Calculated properties

Within WC, ordered Ti₀.₅Zr₀.₅S₂ (space group P3m1, No. 156) (uniaxial strain ∥ [11-20]: -0.75%) (remark: doubtful: the gap is so narrow that the bands may be inverted) is found to have a harmonic mean of the directional hole effective masses of 0.534 m₀.
HfZr₂GeO₈ (space group Cm, No. 8) was studied in PBEsol (remark: doubtful), where its harmonic mean of the directional hole effective masses equals 7.635 m₀.
BaSrHf₂O₆ (space group P4/mmm, No. 123) was studied in LDA (remark: doubtful), where its harmonic mean of the directional hole effective masses equals 1.186 m₀.
Within r2SCAN, NaSrIn3P4 (space group P-43m) is found to have a harmonic mean of the directional hole effective masses of 0.278 m₀.
Ge4SSeTe2 (space group Pm) was studied in rev-vdW-DF2 (remark: doubtful: the gap is so narrow that the bands may be inverted), where its harmonic mean of the directional hole effective masses equals 0.183 m₀.
In the lab, unstrained TiO2 (anatase, I41/amd) shows a hole mass of 0.8 m_e. Within r2SCAN, anatase TiO₂ (space group I4₁/amd, No. 141) (-2% equibiaxial strain in (100)) is found to have a harmonic mean of the directional hole effective masses of 1.442 m₀, a strain-induced change in total energy of 9.596 meV atom⁻¹ and an average in-plane normal stress (+ tensile, − compressive) of -7.103 GPa.
Within r2SCAN, Bi₂Sn₂O₇ (space group Fd-3m, No. 227) (lattice parameters set to Bi₂Ru₂O₇ values) is found to have a harmonic mean of the directional hole effective masses of 2.915 m₀.
monoclinic HfO₂ (space group P2₁/c, No. 14) ((001) in-plane biaxial strain of +2%, no out-of-plane cell relaxation) was studied in PBEsol, where its harmonic mean of the directional hole effective masses equals 2.232 m₀.